- Ag₃Fe₂B (P2₁/m): r2SCAN bulk modulus B_0 130 GPa
- La3Al2N3 (I4/mmm): r2SCAN bulk modulus B_0 111 GPa
- Ge₁₅P₈Te₄ (Pm-3n): r2SCAN+rVV10 bulk modulus B_0 82 GPa
- Al₂Mg₂Se₅ (R-3m): r2SCAN+rVV10 bulk modulus B_0 40 GPa
- V₂O₅ (Pnnm): r2SCAN+U bulk modulus B_0 46 GPa; vs measured: V2O5 (Pmmn): bulk modulus = 50 GPa
- La2Ga2I (P63/mmc): r2SCAN+rVV10 bulk modulus B_0 55 GPa
- HgTa₂C (P6₃/mmc): r2SCAN+rVV10 bulk modulus B_0 205 GPa
- trigonal Mg₃As₂: r2SCAN bulk modulus B_0 59 GPa
- RhFeTi₂ (Fm-3m): r2SCAN bulk modulus B_0 169 GPa
- K₂Na₄O₆ (Pbca): r2SCAN+rVV10 bulk modulus B_0 49 GPa
- ordered Ga₀.₂₅Al₀.₇₅Te (P3m1): r2SCAN+rVV10 bulk modulus B_0 26 GPa
- Nb6PtCd (Pm-3): r2SCAN bulk modulus B_0 188 GPa